First-principles data

Hf2ZrIrAu2Al3 (#38), substitutional Nb impurity at the Zr site, 1 of 4 replaced
functional: DFT-PBEsol
density of states within about 0.4 eV of the Fermi level: 0.534 states/eV per atom

V8Mo (#139), (100) slab, d_slab = 17.9 Å
functional: hybrid DFT (HSE06)
density of states within about 0.2 eV of the Fermi level: 0.921 states/eV per atom

ordered Mg0.5Zn1.5LaAl2 (#115), neutral Zn vacancy (4-fold site), simulation box of 30 atoms
functional: DFT-PBEsol
density of states within about 0.4 eV of the Fermi level: 0.427 states/eV per atom

Sc4In3AlN8 (Pm), neutral N interstitial, 32-atom cell, from the pure elements
functional: MACE-MPA-0 (machine-learned potential)
formation energy: 2.57 eV

SnSi3O8 (C2), neutral Si vacancy (site 1 of 2), 24-atom cell
functional: DFT (r2SCAN)
remark: doubtful
largest spin moment on one atom: 0.805 μB

CaHf2Ni9 (#12), substitutional Pt impurity at the Ni site (site 2 of 3), 1 of 27 replaced
functional: DFT-PBEsol
density of states within about 0.4 eV of the Fermi level: 1.054 states/eV per atom
spin polarisation near the Fermi level: -5.07 %
largest spin moment on one atom: 0.085 μB

211 MAX phase V2AlC, substitutional Y impurity at the vanadium site, 1 of 16 replaced
functional: DFT (r2SCAN)
lattice constant a: 2.923 Å
lattice constant c: 13.34 Å
mean distance from the doped site to its 3 nearest neighbours: 2.299 Å
change in volume per atom: 4.392 %

Ti6CSb (#148)
functional: hybrid DFT (HSE06)
density of states within about 0.4 eV of the Fermi level: 0.433 states/eV per atom

Fe2Co (#187), (11-20) slab, d_slab = 6.1 Å
functional: HSEsol
calculated band gap: 0.00 eV

Pd2In (C2/m), neutral Pd vacancy (next to 5 In and 7 Pd), 36-atom cell, Pd-rich
functional: DFT-PBEsol
formation energy: 1.26 eV

TiCo2Al5 (I4/mmm)
functional: rMS-RPBEl
calculated band gap: 0.00 eV

Ca5Pd2 (#15), (001) slab, d_slab = 11.3 Å
functional: DFT (r2SCAN)
mean distance to the nearest neighbour: 2.894 Å
distance between the film's outermost nuclei: 10.08 Å
shortest distance between two atoms: 2.736 Å